Calculated properties

We ran the RPA on formation and cohesion (on r2SCAN's orbitals) on Zr6CoBi2 (P-62m) and found that its E_coh (RPA) is 5.43 eV/atom.
When Zr4TiN5 (I4/m) is calculated with the RPA on formation and cohesion (on r2SCAN's orbitals), the E_coh (RPA) is 7.02 eV/atom.